With SevenNet-0 (machine-learned potential), we obtain for Sn2Nb2O7 (space group C2/m) a ΔEf of -2.1 eV per atom.
Calculations on TaPd₇ (space group I4/mmm) with AM05 (remark: doubtful: it includes the strain energy of another functional's geometry) yield a ΔEf of -0.3 eV per atom.